* CO2* dissociation to CO* + O* on the NiSi(111) surface exposing both Ni and Si: harmonic transition-state theory on RPBE//rev-vdW-DF2 log10(k_f/s⁻¹) at 200 °C 7.9, log10(k_f/s⁻¹) at 300 °C 8.9, log10(k_f/s⁻¹) at 400 °C 9.6, log10 of the reverse rate coefficient in s⁻¹ per surface site at 300 °C, for unit coverages of the reacting species 3.2, log10 of the reaction probability per incident gas molecule at 300 °C -4.8
* H loss from adsorbed cyclopentadienyl to give cyclo[CCHCHCHCH]* and H* on Ru(10-15): harmonic transition-state theory on RPBE//rev-vdW-DF2 log10(k_f/s⁻¹) at 200 °C 7.0, log10(k_f/s⁻¹) at 300 °C 8.1, log10(k_f/s⁻¹) at 400 °C 8.8, log10 of the reverse rate coefficient in s⁻¹ per surface site at 300 °C, for unit coverages of the reacting species 6.7